First-principles data

We ran r2SCAN+rVV10 on a surface F atom (bonded to Al of the adsorbate; 1.2 Å below the adsorbate-free surface's top heavy atom) beside reacted AlMe2(OiPr) (turned into C5H13AlFO (with F from the slab, on Si)) on silicon (100) surface in the 2×1 reconstruction with one fluorine atom bonded to each dimer atom (surface coverage 0.85 nm⁻²) (remark: other products may be lower) and found that its r(F_surf–Al_ads) is 1.74 Å.

When the reaction Ru(EtCp)2* → Ru(cyclo[C(CHCH3)CHCHCHCH])(EtCp)* + H* on Ru(0001) precovered with 7.5 O per nm² (A = 1.59 nm²) is calculated with r2SCAN+rVV10//rev-vdW-DF2 (remark: the same calculation in rev-vdW-DF2 missed its lab check on clean surfaces' barriers; the barrier may be too high, as the path starts above the reactants' lowest state; any barrier to entering the layer is left out), the energy of the activated complex relative to the reactant in the gas phase is -0.70 eV.

When a Ga atom (neighbours O at 1.81, 1.85, 1.87 and 1.87 Å; nearest metal Zn at 2.80 Å; 2.29 Å from the defect) at an O vacancy (charge +2; the missing O was bonded to 2 In, 1 Ga and 1 Zn; nearest metals In at 2.0 Å, Zn at 2.1 Å, Ga at 2.3 Å, In at 2.8 Å and In at 2.8 Å) in amorphous InGaZnO4 (cooled at 3 K/ps) is calculated with HSE06 ΔSCF on r2SCAN geometries (remark: not checked against measurements; a learned potential made the glass; includes a lasting rearrangement of the glass; without the cell's charged background, about 0.2 eV higher per unit of positive charge), the Ga 2p core-level shift (CLS) from the mean Ga binding energy in the pristine film is 0.01 eV.

When Ti on Ga's site in CuAu-I ordered InGaAs2 (P-4m2) (an ordered alloy, in its lowest form at each charge) is calculated with DD-r2SCAN (remark: not checked against measurements), the algebraically smallest eigenvalue of P_ij, the elastic dipole tensor, in the 0 charge state (positive if the crystal expands) is 0.4 eV, the intermediate eigenvalue of the elastic dipole tensor in charge state 0 (positive for lattice expansion) is 3.0 eV and the elastic dipole tensor, max. principal value (q = 0, > 0 for expansion) is 3.0 eV.

When SiH4 adsorbed on bare Cu(111) (coverage 1.14 per nm², intact) is calculated with r2SCAN+rVV10, the q_ads (Bader, net) is -0.08 e and the change in work function on adsorption (ΔΦ) is -0.30 eV.

When gaseous GeH(CF3) (name: hydrido(trifluoromethyl)germanium) is calculated with ωB97M-V without VV10//ωB97X-D3(BJ) (remark: not checked against measurements), the electronic contribution to the mean static polarizability is 7.34 Å³.

When the cyclo-CCH₂CH₂CHCHCHCH₂CH adsorption structure on Rh(211) is calculated with r2SCAN+rVV10//rev-vdW-DF2 (remark: the same calculation in rev-vdW-DF2 missed its lab check; the slab's lower magnetic state isn't used), the E_form using CH₄ gas and H₂ gas as references is 6.77 eV.

When a layer of atomic chlorine adsorbed on the silicon-terminated (101̄1) face of hexagonal MoSi₂ (A = 1.07 nm²) is calculated with rev-vdW-DF2 (remark: not checked against measurements; the surface itself rearranges; at best metastable in rev-vdW-DF2; may be far too high, as forms that rebuild the surface were set aside), the average formation energy per adsorbate at a coverage of 13.1 nm⁻², relative to gas-phase Cl₂ is -1.44 eV.